| compound | symmetry | system | functional | remark | result |
|---|---|---|---|---|---|
| polar o-ZrO₂ co-doped with cation-site Ga (3.12%) and anion-site F (1.56%) | - | stress-free, one quasi-random Zr31GaO63F cell, uniform polarization reversal through the tetragonal structure | GGA-PBEsol | the same calculation in r2SCAN+rVV10 missed its lab check; real films switch at far lower fields | Ec,int from the path's maximum slope, forward direction 9.1 MV/cm; intrinsic coercive field from the maximum slope of the switching path, backward 7.7 MV/cm |
| α-cristobalite SiO₂(101) with 4.9 single Si-OH groups per nm² | - | reaction O-H* + SiMe3Cl + NMe3 → O-SiMe3* + NMe3·HCl (first ligand exchange), 1.63 nm² cell | r2SCAN+rVV10 | the relay never takes the proton | Bader partial charge of the reacting oxygen atom at the transition state -1.53 e; Bader partial charge of the reacting hydrogen atom at the transition state 0.64 e; Bader partial charge of the reacting silicon atom at the transition state 2.90 e; Bader partial charge of the reacting chlorine atom at the transition state -0.72 e; Bader partial charge of the reacting nitrogen atom at the transition state -1.06 e |
| amorphous oxide with a metal composition of In:Ga:Zn = 4:2:3 | - | O atom (bonded to 2 In, 1 Ga and 1 Zn; to 2 In and 1 Zn without the defect; 2.78 Å from the defect) at an O vacancy (charge 0; the missing O was bonded to 2 In and 1 Ga; nearest metals Ga at 1.4 Å, In at 1.8 Å, In at 2.3 Å, Zn at 2.7 Å and Zn at 3.4 Å) | r²SCAN | such values missed their lab check; a learned potential made the glass | ¹⁷O quadrupolar coupling constant C_Q -2.68 MHz; EFG asymmetry parameter η 0.64 |
| amorphous In-Ga-Zn oxide (In:Ga:Zn = 1:1:4) | - | metal with a share of the trapped electrons at an O vacancy (charge 0) | HSE06 on r2SCAN geometries | such values missed their lab check, which had only other elements; a learned potential made the glass; some sites may ionize in a larger cell | ¹¹⁵In C_Q magnitude (mean of 6 In sites) 237 MHz; unsigned quadrupolar coupling C_Q of the ¹¹⁵In nucleus, lowest value among 6 sites where the species is In 115 MHz; ¹¹⁵In C_Q magnitude (max. of 6 In sites) 385 MHz; 1σ variation over 6 In sites in the unsigned ¹¹⁵In NMR quadrupolar coupling C_Q 100 MHz |
| thermal ALD, film: CoSi, starting surface: CoSi(100), mixed Co/Si termination, pulse sequence: Co₂(CO)₈, SiCl₄, H₂ | - | doses: 10 Pa for 2 s then 100 Pa for 10 s then 100 Pa for 10 s, with 5 s purges | a mean-field microkinetic model on rev-vdW-DF2 (worse than guessing on published processes) | this model missed its lab check; growth from the precursor alone may be false; the model has no sink for the precursor's carbon, so any that stays limits growth; self-limited growth, off the film's composition, with solid SiO2 favoured | net Co GPC at 100 °C 1.9 atoms/nm²; net Si GPC at 100 °C 0.00 atoms/nm² |
| Ti₅Si₃ | #193 | N at the Si position (NSi) | GGA-PBEsol | not checked against measurements | formation energy relative to the most stable N site in the extreme Ti-rich limit, where a native defect has zero formation energy 2.26 eV; formation energy relative to the most stable N site in the extreme Si-rich limit, where a native defect has zero formation energy 4.62 eV; E_f − E_f,min for N sites at mid-range chemical potentials 3.44 eV |
| B-Nb2O5 | C2/c | interstitial Zn | r²SCAN | - | minimum Zn–O interatomic distance in charge state +2 1.92 Å |
| rearranged form of amorphous InGaZnO4 with OH, after replacing 3.4 OH per nm² by F | - | removal of one surface atom as InF3(g), 1.16 nm² cell | rev-vdW-DF2//r2SCAN+rVV10 | not checked against measurements; an upper bound; one patch of a glass that a learned potential made | energy of removal at the most favourable site found, using surface ligands where any are needed 5.34 eV |
| an O vacancy holding one H in amorphous In-Ga-Zn oxide (In:Ga:Zn = 1:2:1) | - | Fermi level at the conduction band minimum, against ½O2 and ½H2 | r²SCAN | a learned potential made the glass; not checked against measurements | root-mean-square deviation of the formation energy from its site average, charge +1 0.32 eV |
| tetragonal P42/nmc phase of Hf₀.₅Zr₀.₅O₂ with La (6.25% of cation sites) and Si (3.12% of cation sites), charge-balanced by vacancies on 1.56% of the O sublattice | - | stress-free, one quasi-random Zr15Hf14La2SiO63 cell | HSE | not checked against measurements; the tetragonal cell is distorted, and is tetragonal only on average | average high-frequency dielectric constant ε∞ 4.50 |
| β-Si3N4(0001) with 6.0 NH2 and 6.0 NH per nm² | - | C atom (in C6H16HfN2; bonded to 3 H and C; one of 2 alike) of the adsorbed product of the step N-H* + N-Hf(NEtMe)3* → (N)2Hf(NEtMe)2* + HNEtMe (earlier: Hf(NEtMe)4 binds at N-H and loses NEtMe as HNEtMe), coverage 0.67 per nm² | PBEsol ΔSCF on r2SCAN+rVV10 geometries | not checked against measurements; the product may have lower forms | C 1s XPS chemical shift with respect to C bonded to 3 H and one C in gaseous tetrakis(ethylmethylamido)hafnium -1.19 eV |
| Ir₃Si | #140 | r2SCAN structure | HSE06 + Boltzmann transport with a constant relaxation time | the same calculation in r2SCAN missed its lab check on Hall coefficients for a constant mean free path; the mean Hall coefficient's sign depends on the scattering that is assumed | low-field Hall coefficient R0 for H ∥ a at T = 295 K -0.316 ×10⁻¹⁰ m³/C; low-field ordinary Hall coefficient RH at 295 K for B ∥ c 0.679 ×10⁻¹⁰ m³/C; direction-averaged ordinary low-field Hall coefficient RH at 295 K (negative for electrons) 0.016 ×10⁻¹⁰ m³/C |
| SiC | #216 | recoil event initiated on the carbon sublattice, bonded to 4 Si, 184-atom cell at 0 K, kicked along [-0.08 -1 -0.75], 33° from pointing at a bonded neighbour, on a line that passes 0.5 Å from the C atom 3.0 Å ahead, one trajectory after a recoil of 29.7 eV | RPBE on r2SCAN geometries | not checked against measurements | stored energy of the relaxed damage 5.94 eV |
| gaseous InMe2(OCH2CF3)⁺ | - | doublet, cation of: dimethyl(2,2,2-trifluoroethoxo)indium | ωB97X-D3(BJ) | - | Hirshfeld partial charge on indium 0.74 e; stockholder (Hirshfeld) charge on each methyl ligand -0.03 e; Hirshfeld charge on the 2,2,2-trifluoroethoxo ligand 0.33 e; Hirshfeld ρs(In) 0.01; spin population (Hirshfeld) of each Me ligand 0.01; Hirshfeld spin population on the 2,2,2-trifluoroethoxo ligand 0.98 |
| corundum (Al₂O₃) | - | interstitial Ti atom (Tiᵢ) | HSE | a lower state may be missing; less sure for a partly filled d or f shell; the host's gap may be too narrow; this method missed its lab check | (2+/+) double donor level above the valence band 5.65 eV; (2+/+) double donor level below the conduction band 2.46 eV; (+/0) donor level above the valence band 7.01 eV; (+/0) donor level below the conduction band 1.10 eV |
| one bromine atom replacing a host atom 2.0 Å beneath the (111) face of ferromagnetic nickel | - | - | rev-vdW-DF2 | - | vertical offset of Br above the highest atoms of the clean substrate -2.02 Å; off-center displacement of Br 0.03 Å; shortest Br–Ni distance 2.49 Å; net Bader charge of Br -0.24 e; change in the slab's magnetic moment -1.5 μB; maximal displacement magnitude among host atoms 0.19 Å |
| Ga-doped wurtzite ZnO with Ga on 8.33% of cation sites and charge-compensating vacancies on 4.17% of cation sites | - | stress-free, one quasi-random Zn42Ga4O48 cell, single domain | r2SCAN+rVV10 | this method missed its lab check | 33 component of the piezoelectric strain tensor d 13.8 pm/V; 31 component of the piezoelectric strain tensor d -6.7 pm/V; 15 component of the piezoelectric strain tensor d -14.1 pm/V; thin-film piezoelectric coefficient d33,f along c, substrate-clamped 6.83 pm/V |
| Si(100)-(2×1) with one OH and one H coadsorbed on each dimer in a non-alternating arrangement along the row | - | N atom (in C6H19N3Sn; bonded to H, 2 C and Sn; donating an H bond to O) of reacted Sn(NMe2)4 (split into C6H19N3Sn (with H from the slab, on Si) and C2H6N (on Si)), coverage 0.85 per nm² | HSE06 ΔSCF on r2SCAN+rVV10 geometries | its lab check passed, but had no case like this; other products may be lower | N 1s XPS peak position on a binding-energy scale zeroed at the adsorbate-free surface's vacuum level and calibrated with one measured line 404.40 eV |
| BO(a) → B(a) + O(a) dissociation step on the Mo(110) facet | - | - | RPBE//rev-vdW-DF2 | - | activation energy from the adsorbed reactant 1.12 eV |
| Si₃N₄ on (001) silicon | - | N atom (bonded to 4 Si at 1.83 to 1.95 Å; 5.4 Å from the defect's centre; 0.6 Å into the amorphous Si3N4 from the interface) at a Si vacancy with added 2 H (charge +1; spin moment 1 μB; 3.8 Å into the Si from the interface) in a stack | HSE | one small model of the interface | IAO-derived net atomic charge q(N) in the ground state -0.97 e |
| N_O defect in amorphous In₂O₃ | - | at an O site originally bonded to In at 2.09 Å, In at 2.14 Å, In at 2.21 Å, In at 2.27 Å | DD-PBE0 | a learned potential made the glass; not checked against measurements, and a related check on crystals missed; one site in one model | (+/-) transition level below the conduction band 0.59 eV; (+/-) transition level above the valence band 2.08 eV |
| HfZrO4 | Pc | S on O's site, polar orthorhombic phase, Hf and Zr in alternate (001) planes, charge +2, on the O site with 2 Hf at 2.04 to 2.13 Å and 1 Zr at 2.17 Å, atom: Hf with 6 O at 1.97 to 2.20 Å and 1 S at 2.45 Å, 2.4 Å from the defect | r²SCAN | - | net Bader charge on Hf in the ground state 2.56 e; change in Hf Bader charge relative to the perfect crystal -0.10 e |
| gaseous TiCpH3 | - | name: (cyclopentadienyl)trihydridotitanium | ωB97M-V//ωB97X-D3(BJ) | - | Ti 3d contribution to the orbital occupied by the extra electron at the optimized anion geometry 90 %; C 2p contribution to the orbital occupied by the extra electron at the optimized anion geometry 5 %; excess-electron orbital RMS radius (optimised anion) 1.2 Å |
| single aluminum solute atom on a substitutional site 4.5 Å below the (111) surface of palladium | - | - | r2SCAN+rVV10 on rescaled rev-vdW-DF2 geometries | the same calculation in rev-vdW-DF2 missed its lab check on pure metals | Al-for-Pd substitution energy vs. solid aluminum and palladium -2.91 eV |